* dissociation of adsorbed BHI into adsorbed BH and I on Mo(321): rev-vdW-DF2 (remark: this method missed its lab check) activation energy from the adsorbed reactant 0.02 eV
* dissociation of adsorbed SiHCl into adsorbed SiCl and H on Co(0001): RPBE//rev-vdW-DF2 (remark: the path may rise further; only an estimate, as no saddle converged; further bonds break past the saddle) activation energy from the adsorbed reactant 0.42 eV